First-principles data

monoclinic HfO$_2$(-111) with a hydroxylated surface of 2.3 μ1-OH and 2.3 bridging OH per nm², in which 3.1 OH per nm² were replaced by Cl, recoil ejection of HfCl from the surface, collective outward surface-normal recoil of 24.47 eV on HfCl with its co-shared ligands, 6 Hf-O, 1 Hf-Cl and 1 Cl-Hf substrate bonds, Hf 2.51 Å below the highest atom, 1.31 nm² cell, 0 K, one trajectory, ejecta = kicked atoms and ligands that came along, less those that separated by r2SCAN molecular dynamics -> magnetic moment within the departing fragment's atomic spheres (at 11.8 fs) 0.00 μB, magnetic moment within the departing fragment's atomic spheres (at 22.3 fs) 0.00 μB, magnetic moment within the departing fragment's atomic spheres (at 35.8 fs) 0.00 μB, magnetic moment within the departing fragment's atomic spheres (at 47.8 fs) 0.00 μB, magnetic moment within the departing fragment's atomic spheres (at 62.8 fs) 0.00 μB, magnetic moment within the departing fragment's atomic spheres (at 77.8 fs) 0.00 μB